{"formula": "β-Si3N4", "sg": "No. 176", "case": "C_{Si}–O_{i} complex, charge -1, spin 1/2, about C1 symmetry, nucleus: N with 2 Si at 1.71 Å, with the most spin", "xc": "PBEsol on HSE06 geometries", "remark": "this charge is never the stable one", "¹⁴N isotropic hyperfine coupling constant [MHz]": 18.0, "dipolar hyperfine coupling T of ¹⁴N (A∥ = A_iso + 2T) [MHz]": 30.3, "e²Qq/h (¹⁴N) [MHz]": 4.27, "net unpaired spin inside the atomic Voronoi polyhedron [electrons]": 0.643}
{"formula": "C", "sg": "Fd-3m", "case": "N on C's site next to a vacancy of C, charge -1, spin 1, about C3v symmetry, nucleus: N with 3 C at 1.47 Å, part of the defect, 2.74 Å from the atom with the most spin", "xc": "r2SCAN on HSE06 geometries", "remark": "in a test radical the isotropic part was over 25% off the all-electron value", "¹⁴N isotropic hyperfine coupling constant [MHz]": -2.46, "dipolar hyperfine coupling T of ¹⁴N (A∥ = A_iso + 2T) [MHz]": 0.12}
{"formula": "wurtzite AlN", "sg": "P63mc", "case": "Al on N's site, charge 0, spin 1, about C3v symmetry, nucleus: N with 4 Al at 1.87 to 1.92 Å, 3.17 Å from the atom with the most spin, mean of 6 alike", "xc": "hybrid DFT (HSE06)", "¹⁴N isotropic hyperfine coupling constant [MHz]": 8.82, "dipolar hyperfine coupling T of ¹⁴N (A∥ = A_iso + 2T) [MHz]": 1.56, "net unpaired spin inside the atomic Voronoi polyhedron [electrons]": 0.063, "s-orbital spin population in the atom's PAW sphere [electrons]": 0.006, "spin-up minus spin-down p occupation in the atom's PAW sphere [electrons]": 0.038}
{"formula": "sinoite (Si2N2O)", "case": "V_{Si}, charge +1, spin 1/2, about C1 symmetry, nucleus: N with 2 N at 1.29 to 1.31 Å, part of the defect, 2.8 Å from the atom with the most spin", "xc": "PBEsol on HSE06 geometries", "remark": "the state is in doubt", "¹⁴N isotropic hyperfine coupling constant [MHz]": 0.40, "dipolar hyperfine coupling T of ¹⁴N (A∥ = A_iso + 2T) [MHz]": 0.20, "e²Qq/h (¹⁴N) [MHz]": -5.99, "net unpaired spin inside the atomic Voronoi polyhedron [electrons]": 0.002}
{"formula": "BN", "sg": "No. 216", "case": "V_{B}, charge -2, spin 1/2, about C3v symmetry, nucleus: N with 3 B at 1.47 to 1.48 Å, 2.77 Å from the atom with the most spin, mean of 3 alike", "xc": "PBEsol on HSE06 geometries", "remark": "not a gapped ground state in this method", "¹⁴N isotropic hyperfine coupling constant [MHz]": 8.48, "dipolar hyperfine coupling T of ¹⁴N (A∥ = A_iso + 2T) [MHz]": 5.21, "e²Qq/h (¹⁴N) [MHz]": -2.31, "net unpaired spin inside the atomic Voronoi polyhedron [electrons]": 0.104}
{"formula": "wurtzite GaN", "case": "Ge_{N}, charge +2, spin 3/2, about C3v symmetry, nucleus: N with 4 Ga at 1.90 to 1.97 Å, 3.25 Å from the atom with the most spin, mean of 6 alike", "xc": "DD-PBE0 on HSE06 geometries", "¹⁴N isotropic hyperfine coupling constant [MHz]": 3.21, "dipolar hyperfine coupling T of ¹⁴N (A∥ = A_iso + 2T) [MHz]": 1.53, "e²Qq/h (¹⁴N) [MHz]": 0.45, "net unpaired spin inside the atomic Voronoi polyhedron [electrons]": 0.084}
{"formula": "wurtzite ZnO", "case": "N_{O}–N_{O} complex, charge -1, spin 1/2, about Cs symmetry, nucleus: N with 4 Zn at 1.93 to 1.96 Å, part of the defect and with the most spin, mean of 2 alike", "xc": "r2SCAN on HSE06 geometries", "remark": "in a test radical the isotropic part was over 25% off the all-electron value", "¹⁴N isotropic hyperfine coupling constant [MHz]": 28.3, "dipolar hyperfine coupling T of ¹⁴N (A∥ = A_iso + 2T) [MHz]": 17.7}